Computed values

crystal  space group  theory  remark  enthalpy of formation [eV per atom]
Ge2BiSbTe5  R3m  PBE+rVV10L  doubtful: it includes the strain energy of another functional's geometry  -0.13
IrCu  P-6m2  r²SCAN  doubtful: it includes the strain energy of another functional's geometry  0.12